Simulation summary

r²SCAN predicts that Sc₆Si₇W [C2] (intermediate pair configuration) has a pair interaction energy E_int (negative values indicate attraction) of 0.036 eV.

HISS gives BiHf₉Si₅ [Cmmm] (two solute atoms near each other) (remark: doubtful: it includes the strain energy of another functional's geometry) a pair interaction energy E_int (negative values indicate attraction) of 0.229 eV.

r²SCAN predicts that Mg₈PSe₇ [Immm] (two solute atoms near each other) has a pair interaction energy E_int (negative values indicate attraction) of -0.749 eV.

r²SCAN gives AlGa₅InSb₇ [Cm] (dopants on mutually distant sites) a pair interaction energy E_int (negative values indicate attraction) of -0.019 eV.

PET-OMat-S (machine-learned potential) predicts that Au₅Ba₂Br₁₀Rb₁₃ [I4] (dopants on mutually distant sites) has a pair interaction energy E_int (negative values indicate attraction) of 0.796 eV.

PBEsol gives Mg6Cd9Bi2Se13 [P1] (close pair) (remark: doubtful: the reference from which the result counts may be unsound) a pair interaction energy E_int (negative values indicate attraction) of -1.027 eV.

PET-OMat-S (machine-learned potential) gives Mo₂Si₄V₉Zr [P1] (two solute atoms near each other) (remark: doubtful: the cells may differ in a second way, such as a distortion that only some of them made, so their differences needn't come from the stated change) a pair interaction energy E_int (negative values indicate attraction) of -0.500 eV.

SevenNet-0 (machine-learned potential) gives Ti5MoSe8 [Pm] (middle pair) a pair interaction energy E_int (negative values indicate attraction) of 0.065 eV.

SevenNet-0 (machine-learned potential) gives ClPd₈Te₇ [Pmm2] (intermediate pair configuration) (remark: doubtful: the cell's symmetry or starting geometry may have kept it from a lower structure) a pair interaction energy E_int (negative values indicate attraction) of 0.164 eV.

MACE-MPA-0 (machine-learned potential) gives AlGe₈Sn₅Te₁₄ [P1] (two solute atoms near each other) (remark: doubtful: the cells may differ in a second way, such as a distortion that only some of them made, so their differences needn't come from the stated change) a pair interaction energy E_int (negative values indicate attraction) of -0.029 eV.

LDA predicts that Cd₇MgSe₄Te₄ [P3m1] (dopants on mutually distant sites) (remark: doubtful: it includes the strain energy of another functional's geometry) has a pair interaction energy E_int (negative values indicate attraction) of -0.238 eV.

r²SCAN gives Pd7AuNi4Zn4 [Fd-3m] (far pair) (remark: doubtful: the cells may differ in a second way, such as a distortion that only some of them made, so their differences needn't come from the stated change) a pair interaction energy E_int (negative values indicate attraction) of 0.197 eV.